Computed values

We ran ωB97X-D3(BJ) on gaseous GeClI2 (name: chlorodiiodogermyl radical) and found that its zero-point energy is 0.076 eV.